Relaxed structures from a DFT study of interstitial F at the Al core of the 30° Shockley partial in AlP (F-43m)

They can include metastable forms and reference structures, such as a clean host or a free molecule. Learned potentials proposed many of the starting structures, and made any amorphous part.

The defect in the dipole's cell (Al288FP288, net moment 1 μB), relaxed in r2SCAN:
577
Lattice="20.7067 -18.9869 0.9243 19.6401 18.9869 -0.847 0 0 15.4947" pbc="T T T"
P 12.067 9.081 -0.366
Al 27.744 9.884 -0.301
P 16.601 5.921 -0.202
P 23.322 5.916 -0.172
Al 18.84 6.704 -0.17
Al 25.549 6.71 -0.227
P 18.819 9.075 -0.182
P 25.522 9.075 -0.226
Al 14.32 9.861 -0.248
Al 21.057 9.864 -0.177
P 14.347 12.24 -0.223
Al 23.297 13.03 -0.169
Al 23.383 3.548 -0.12
P 21.063 12.235 -0.141
Al 16.599 13.024 -0.149
P 16.662 15.399 -0.06
P 23.331 15.4 -0.094
Al 14.648 0.392 0.034
Al 21.277 0.387 0.024
Al 18.915 16.204 -0.038
P 12.474 -0.423 0.092
Al 25.94 -2.768 0.21
Al 12.519 -2.791 0.263
P 28.296 -6.709 0.367
P 30.563 -3.481 0.351
Al 10.356 -6.029 0.453
Al 30.542 -5.883 0.454
P 10.359 -3.707 0.461
P 8.104 -6.752 0.578
Al 5.916 -2.767 0.696
Al 32.836 -2.76 0.775
P 5.989 -0.392 0.848
Al 3.82 0.416 0.923
P 39.799 -0.406 1.034
P 33.05 -0.39 1.14
Al 37.587 0.398 1.093
P 4.089 2.781 1.163
Al 6.37 3.541 1.231
P 6.421 5.921 1.326
Al 33.337 3.627 1.394
P 33.356 5.982 1.449
P 31.087 2.955 1.53
Al 8.684 6.678 1.493
Al 10.942 9.892 1.55
P 11.021 2.711 1.605
P 13.214 5.914 1.644
Al 28.883 6.764 1.601
P 28.872 9.119 1.62
Al 31.027 0.642 1.69
Al 13.256 3.536 1.715
Al 26.72 3.563 1.749
P 26.674 5.931 1.705
Al 15.46 6.701 1.721
P 15.45 9.076 1.699
Al 24.403 9.861 1.718
P 28.969 -0.431 1.804
P 17.795 2.759 1.82
P 24.508 2.757 1.823
Al 20.028 3.546 1.832
P 19.966 5.915 1.774
Al 22.198 6.703 1.764
P 22.172 9.071 1.756
Al 17.695 9.861 1.752
P 17.713 12.235 1.788
P 24.398 12.226 1.753
Al 19.955 13.029 1.805
P 9.197 -0.577 1.925
Al 24.64 0.39 1.933
P 20.008 15.401 1.889
Al 22.25 16.209 1.866
P 15.716 -0.399 2.013
P 22.423 -0.408 1.965
Al 11.293 0.365 1.983
Al 17.934 0.393 1.971
P 18.089 -16.215 2.129
Al 20.328 -15.416 2.092
P 20.327 -3.56 2.098
Al 15.839 -2.766 2.125
Al 22.559 -2.776 2.103
P 20.393 -13.044 2.167
Al 22.636 -12.256 2.175
Al 15.946 -12.23 2.221
P 15.944 -9.866 2.246
P 22.657 -9.881 2.201
Al 18.177 -9.082 2.202
Al 24.903 -9.1 2.243
P 18.153 -6.714 2.184
P 24.894 -6.724 2.213
Al 20.386 -5.93 2.168
P 13.623 -3.564 2.214
P 27.095 -3.562 2.187
Al 29.337 -2.755 2.214
Al 13.671 -5.931 2.263
Al 27.138 -5.937 2.28
P 29.41 -9.914 2.378
Al 11.47 -9.1 2.374
P 11.454 -6.743 2.403
P 31.669 -6.698 2.424
Al 9.215 -2.852 2.363
Al 6.984 -5.97 2.527
Al 33.93 -5.943 2.628
P 6.994 -3.617 2.593
P 33.979 -3.562 2.716
Al 7.251 0.385 2.75
Al 36.254 -2.788 2.806
P 2.753 -0.402 2.868
Al 0.546 0.403 2.922
P 36.443 -0.413 3.006
Al 34.241 0.392 3.117
P 7.522 2.733 3.171
P 34.382 2.772 3.317
Al 32.248 6.749 3.409
F 31.098 0.616 3.468
Al 9.811 3.451 3.474
Al 30.013 3.668 3.537
P 9.816 5.854 3.461
P 30.004 6.012 3.529
P 12.066 9.077 3.509
Al 12.06 6.685 3.558
Al 25.55 6.716 3.646
P 25.526 9.082 3.645
Al 14.317 9.862 3.624
Al 27.751 9.889 3.568
P 14.407 2.75 3.69
P 27.842 2.765 3.683
Al 16.65 3.541 3.739
P 16.595 5.912 3.672
P 23.325 5.918 3.699
Al 18.836 6.7 3.704
P 18.818 9.072 3.691
Al 21.056 9.863 3.697
P 14.34 12.243 3.651
P 21.067 12.235 3.732
Al 16.592 13.024 3.726
Al 23.302 13.031 3.704
Al 27.953 0.392 3.803
P 21.162 2.756 3.776
Al 23.383 3.55 3.752
P 16.647 15.4 3.817
P 23.349 15.405 3.782
Al 18.898 16.203 3.835
P 19.084 -0.405 3.902
P 25.751 -0.413 3.898
Al 14.548 0.386 3.929
Al 21.297 0.388 3.888
P 21.432 -16.21 4.023
Al 23.684 -15.415 4.03
Al 19.199 -2.772 4.026
P 12.31 -0.409 4.03
Al 16.979 -15.417 4.078
P 17.04 -13.043 4.146
P 23.753 -13.041 4.115
Al 19.277 -12.251 4.11
P 19.291 -9.878 4.137
Al 21.53 -9.091 4.134
P 21.514 -6.719 4.113
Al 17.032 -5.931 4.122
Al 23.755 -5.938 4.137
P 16.978 -3.564 4.055
P 23.701 -3.566 4.061
Al 12.491 -2.773 4.147
Al 25.938 -2.777 4.095
Al 26.006 -12.26 4.177
P 26.036 -9.879 4.193
Al 14.828 -9.088 4.194
P 14.806 -6.724 4.181
P 28.299 -6.701 4.242
P 30.569 -3.457 4.232
P 12.603 -9.887 4.279
Al 28.288 -9.095 4.292
Al 10.318 -5.931 4.339
Al 30.545 -5.87 4.329
P 8.099 -6.739 4.449
P 10.274 -3.549 4.361
Al 5.949 -2.788 4.565
Al 32.867 -2.775 4.67
P 6.152 -0.412 4.708
Al 3.923 0.4 4.795
P 39.747 -0.406 4.907
Al 37.538 0.4 4.976
P 4.106 2.772 5.035
P 33.225 -0.442 5.116
Al 6.375 3.548 5.095
Al 31.167 0.635 5.242
P 6.423 5.925 5.195
Al 33.357 3.634 5.296
P 33.364 5.987 5.335
Al 8.684 6.682 5.363
Al 10.941 9.893 5.422
P 10.979 2.678 5.498
P 31.124 2.942 5.491
P 13.201 5.894 5.52
Al 28.878 6.768 5.479
P 28.871 9.12 5.489
Al 13.239 3.512 5.595
Al 26.713 3.563 5.617
P 19.968 5.915 5.646
P 26.67 5.93 5.575
Al 15.452 6.69 5.594
Al 22.201 6.702 5.637
P 15.445 9.067 5.57
P 22.171 9.07 5.629
Al 17.691 9.856 5.624
Al 24.403 9.856 5.592
P 24.394 12.221 5.629
P 17.804 2.759 5.689
P 24.501 2.757 5.692
Al 20.034 3.546 5.704
P 17.711 12.23 5.658
Al 19.952 13.026 5.675
Al 22.241 16.21 5.731
P 15.754 -0.408 5.834
P 22.407 -0.411 5.841
P 29.131 -0.375 5.786
Al 17.961 0.393 5.819
Al 24.617 0.39 5.816
P 20.003 15.399 5.755
P 18.075 -16.214 6.002
Al 20.317 -15.414 5.965
P 20.388 -13.041 6.041
Al 22.631 -12.248 6.05
Al 20.386 -5.931 6.044
P 20.326 -3.562 5.976
Al 15.855 -2.775 5.984
Al 22.557 -2.777 5.98
Al 11.231 0.358 6.029
Al 15.952 -12.228 6.1
P 15.946 -9.864 6.125
P 22.656 -9.875 6.074
Al 18.179 -9.082 6.079
Al 24.903 -9.093 6.119
P 18.153 -6.714 6.062
P 24.899 -6.715 6.089
Al 13.684 -5.95 6.122
P 13.644 -3.585 6.055
P 27.114 -3.544 6.064
Al 29.361 -2.732 6.119
Al 11.475 -9.12 6.221
P 11.467 -6.768 6.22
Al 27.146 -5.924 6.157
P 29.409 -9.912 6.251
P 31.667 -6.699 6.298
Al 6.982 -5.986 6.408
Al 9.203 -2.899 6.4
Al 33.929 -5.951 6.513
P 6.977 -3.63 6.492
P 33.978 -3.577 6.617
Al 36.249 -2.787 6.693
P 2.745 -0.398 6.695
Al 7.106 0.411 6.739
Al 0.539 0.405 6.764
P 36.454 -0.415 6.922
P 9.201 -0.588 7.079
Al 34.261 0.415 7.072
P 7.499 2.751 7.051
P 34.405 2.788 7.213
P 9.809 5.866 7.335
Al 32.239 6.76 7.29
Al 9.801 3.471 7.362
Al 29.986 3.672 7.428
P 29.996 6.019 7.402
Al 12.058 6.688 7.432
P 12.065 9.078 7.381
Al 27.745 9.873 7.442
P 16.6 5.92 7.543
Al 25.549 6.706 7.523
P 25.522 9.071 7.519
Al 14.319 9.856 7.499
P 14.348 12.232 7.526
P 14.43 2.754 7.557
P 27.816 2.786 7.557
Al 23.386 3.547 7.63
Al 16.665 3.552 7.607
P 23.323 5.915 7.574
Al 18.84 6.703 7.576
P 18.817 9.073 7.564
Al 21.054 9.861 7.57
P 21.057 12.231 7.606
Al 16.598 13.02 7.6
Al 23.29 13.021 7.578
Al 27.948 0.424 7.677
P 21.162 2.754 7.652
P 16.66 15.393 7.69
P 23.31 15.391 7.654
Al 18.91 16.202 7.71
P 12.53 -0.45 7.842
P 19.067 -0.402 7.783
P 25.747 -0.403 7.754
Al 14.692 0.397 7.77
Al 21.287 0.386 7.768
P 21.43 -16.209 7.89
Al 23.683 -15.413 7.897
P 16.971 -3.56 7.933
P 23.704 -3.562 7.934
Al 19.195 -2.77 7.901
Al 16.993 -15.41 7.963
P 17.046 -13.038 8.025
P 23.751 -13.04 7.983
Al 19.28 -12.247 7.987
P 19.294 -9.875 8.012
Al 21.532 -9.089 8.01
P 21.517 -6.717 7.987
Al 17.028 -5.929 7.998
Al 23.757 -5.934 8.011
Al 12.559 -2.823 8.008
Al 25.941 -2.766 7.968
Al 26.006 -12.266 8.051
P 26.034 -9.885 8.067
Al 14.823 -9.085 8.071
P 14.8 -6.72 8.06
P 28.295 -6.707 8.117
P 30.564 -3.479 8.115
P 12.591 -9.868 8.158
Al 28.285 -9.098 8.166
Al 10.365 -6.08 8.194
Al 30.542 -5.879 8.206
P 10.399 -3.757 8.198
P 8.105 -6.761 8.322
Al 5.889 -2.792 8.441
Al 32.837 -2.731 8.542
P 5.93 -0.411 8.592
Al 3.773 0.427 8.681
P 39.799 -0.409 8.782
Al 37.594 0.396 8.848
P 33.002 -0.368 8.921
P 4.085 2.785 8.913
Al 6.368 3.544 8.984
P 6.419 5.921 9.076
Al 33.318 3.623 9.17
P 33.355 5.981 9.207
Al 8.681 6.682 9.243
P 11.031 2.712 9.346
P 31.089 2.925 9.322
Al 10.942 9.892 9.297
P 9.255 -0.597 9.363
P 13.216 5.915 9.39
Al 28.877 6.775 9.354
P 15.451 9.074 9.447
P 28.87 9.127 9.367
Al 13.27 3.541 9.462
Al 26.722 3.562 9.513
P 19.968 5.917 9.52
P 26.671 5.931 9.455
Al 15.464 6.7 9.469
Al 22.2 6.705 9.511
P 22.174 9.073 9.503
Al 17.696 9.86 9.5
Al 24.405 9.863 9.465
P 17.713 12.232 9.536
P 24.401 12.229 9.498
P 29.007 -0.42 9.603
P 17.8 2.761 9.564
P 24.507 2.758 9.573
Al 20.032 3.548 9.577
Al 19.953 13.026 9.554
P 20.003 15.398 9.638
Al 22.241 16.206 9.618
P 22.418 -0.408 9.715
Al 11.368 0.378 9.7
Al 17.952 0.395 9.714
Al 24.635 0.39 9.688
Al 20.327 -15.413 9.842
P 20.328 -3.56 9.849
P 15.741 -0.401 9.751
P 18.092 -16.215 9.879
P 20.392 -13.041 9.916
Al 22.634 -12.253 9.925
P 22.655 -9.879 9.949
P 18.154 -6.714 9.935
Al 20.387 -5.929 9.917
P 27.094 -3.56 9.939
Al 15.857 -2.77 9.87
Al 22.559 -2.775 9.853
Al 31.062 0.65 9.917
Al 15.944 -12.232 9.974
P 15.945 -9.867 9.998
Al 18.177 -9.083 9.952
Al 24.901 -9.097 9.993
P 24.892 -6.722 9.963
Al 13.683 -5.946 10.008
Al 27.136 -5.933 10.03
P 13.646 -3.579 9.961
Al 29.332 -2.739 9.979
P 29.409 -9.912 10.125
Al 11.475 -9.113 10.122
P 11.467 -6.761 10.146
Al 9.236 -2.903 10.055
P 31.67 -6.701 10.172
Al 6.989 -5.971 10.271
P 7.003 -3.61 10.328
Al 33.93 -5.945 10.374
Al 7.244 0.382 10.408
P 33.985 -3.568 10.46
Al 36.256 -2.785 10.555
P 2.731 -0.406 10.619
Al 0.532 0.405 10.674
P 36.46 -0.416 10.754
Al 34.244 0.366 10.85
P 7.548 2.712 10.903
P 34.393 2.756 11.067
Al 9.834 3.461 11.226
P 9.819 5.859 11.204
Al 32.24 6.756 11.162
Al 30.027 3.69 11.29
P 29.993 6.036 11.279
Al 12.065 6.688 11.306
P 12.068 9.078 11.255
Al 27.749 9.898 11.316
P 14.416 2.757 11.435
P 27.853 2.763 11.434
P 16.599 5.916 11.42
P 23.324 5.921 11.447
Al 25.549 6.721 11.393
P 18.821 9.074 11.439
P 25.526 9.087 11.393
Al 14.319 9.863 11.372
Al 21.059 9.865 11.445
P 14.342 12.242 11.397
P 21.159 2.757 11.524
Al 16.659 3.545 11.485
Al 23.38 3.553 11.5
Al 18.84 6.702 11.452
P 21.071 12.237 11.48
Al 16.593 13.024 11.474
Al 23.307 13.034 11.452
P 23.358 15.407 11.524
P 25.74 -0.406 11.648
Al 21.291 0.39 11.637
Al 27.958 0.377 11.568
P 16.649 15.398 11.565
Al 18.9 16.202 11.586
P 12.34 -0.414 11.727
P 19.079 -0.404 11.655
Al 14.569 0.393 11.654
P 21.432 -16.208 11.77
Al 16.977 -15.42 11.827
Al 23.683 -15.413 11.783
P 16.978 -3.562 11.81
P 23.698 -3.565 11.81
Al 19.199 -2.771 11.776
Al 25.934 -2.768 11.843
P 17.042 -13.044 11.896
P 23.752 -13.039 11.863
Al 26.006 -12.261 11.929
Al 19.276 -12.25 11.86
P 19.291 -9.877 11.886
P 26.036 -9.881 11.941
Al 14.828 -9.085 11.946
Al 21.53 -9.09 11.883
P 14.807 -6.722 11.937
P 21.513 -6.718 11.862
Al 17.032 -5.929 11.872
Al 23.754 -5.936 11.886
Al 12.501 -2.78 11.879
P 12.603 -9.879 12.035
Al 28.287 -9.094 12.041
P 28.299 -6.702 11.989
P 30.574 -3.464 11.976
Al 10.322 -5.933 12.066
Al 30.544 -5.869 12.075
P 10.283 -3.553 12.063
P 8.1 -6.73 12.196
Al 5.959 -2.778 12.312
Al 32.866 -2.758 12.398
P 6.173 -0.404 12.401
Al 3.937 0.397 12.517
Al 31.123 0.65 12.511
P 39.752 -0.408 12.663
Al 37.545 0.397 12.721
P 33.185 -0.43 12.812
P 4.115 2.768 12.777
Al 6.39 3.528 12.843
P 6.43 5.911 12.937
Al 33.34 3.63 13.023
P 33.363 5.986 13.078
Al 8.688 6.677 13.112
P 11.007 2.707 13.232
P 31.13 2.907 13.2
Al 28.872 6.786 13.222
P 28.867 9.136 13.239
Al 10.942 9.892 13.169
Al 13.253 3.53 13.344
Al 26.711 3.567 13.349
P 13.211 5.909 13.267
P 26.667 5.936 13.321
Al 15.459 6.699 13.343
P 15.45 9.075 13.319
Al 24.405 9.862 13.341
P 17.801 2.76 13.439
P 24.498 2.76 13.439
P 19.969 5.916 13.395
Al 22.201 6.704 13.385
P 22.174 9.072 13.378
Al 17.696 9.861 13.373
P 17.715 12.235 13.407
P 24.4 12.227 13.377
Al 19.957 13.029 13.424
P 29.18 -0.355 13.503
Al 20.032 3.547 13.452
P 20.013 15.402 13.503
Al 22.255 16.212 13.479
P 15.733 -0.401 13.587
P 22.394 -0.411 13.592
Al 17.946 0.393 13.57
Al 24.601 0.391 13.554
P 18.081 -16.216 13.748
Al 20.32 -15.414 13.715
P 20.323 -3.561 13.728
Al 15.842 -2.768 13.733
Al 22.553 -2.776 13.727
Al 11.232 0.37 13.686
P 20.389 -13.041 13.789
Al 15.949 -12.227 13.846
Al 22.632 -12.248 13.799
P 22.658 -9.874 13.822
Al 18.177 -9.081 13.828
P 18.151 -6.713 13.813
P 24.901 -6.715 13.835
Al 20.384 -5.93 13.793
P 13.628 -3.571 13.81
P 27.118 -3.54 13.806
Al 29.36 -2.703 13.841
P 15.945 -9.863 13.876
Al 24.904 -9.092 13.867
Al 13.675 -5.936 13.871
Al 27.147 -5.92 13.901
P 29.411 -9.915 13.997
Al 11.469 -9.098 13.971
P 11.456 -6.743 13.971
P 31.668 -6.701 14.042
Al 9.217 -2.853 14.097
Al 6.986 -5.968 14.159
P 6.992 -3.615 14.234
Al 33.929 -5.948 14.254
P 33.98 -3.573 14.346
Al 36.249 -2.784 14.435
P 2.769 -0.397 14.434
P 9.258 -0.563 14.473
Al 0.556 0.403 14.511
Al 7.174 0.396 14.45
P 36.446 -0.413 14.659
Al 34.246 0.416 14.744
P 7.511 2.746 14.797
P 34.406 2.784 14.938
Al 32.237 6.768 15.026
Al 9.809 3.46 15.107
Al 29.986 3.673 15.104
P 9.815 5.861 15.081
P 29.995 6.021 15.136
Al 12.06 6.69 15.18
Al 27.931 0.423 15.347
P 14.426 2.756 15.309
P 27.816 2.789 15.29
P 21.159 2.755 15.401
Al 16.659 3.551 15.357
P 19.054 -0.401 15.535
P 25.738 -0.406 15.486
P 21.436 -16.211 15.636
Al 23.691 -15.418 15.643
Al 16.993 -15.412 15.703
P 23.755 -13.044 15.728
Al 19.281 -12.248 15.734
P 21.517 -6.718 15.734
Al 17.02 -5.924 15.746
P 16.959 -3.555 15.682
P 23.704 -3.564 15.68
Al 19.185 -2.768 15.65
P 17.046 -13.039 15.769
Al 26.011 -12.272 15.793
P 19.295 -9.876 15.759
P 26.036 -9.889 15.811
Al 14.819 -9.077 15.818
Al 21.533 -9.09 15.757
P 14.791 -6.711 15.81
Al 23.757 -5.935 15.757
P 12.586 -9.858 15.905
Al 28.287 -9.101 15.912
